When Ru(acac)3 on Ru(0001) precovered with 5.0 × 10¹⁴ H atoms/cm² (1.59 nm² cell, acac: acetylacetonate) is calculated with rev-vdW-DF2 (remark: the search may have missed a lower arrangement of the layer), the closest C(ads)–Ru(surf) contact is 2.16 Å, the closest O(ads)–Ru(surf) contact is 2.04 Å, the largest C-C bond length inside the adsorbate is 1.52 Å, the r_max(Ru–O), adsorbate-internal bonds is 2.07 Å and the r_max(C–O), adsorbate-internal bonds is 1.41 Å.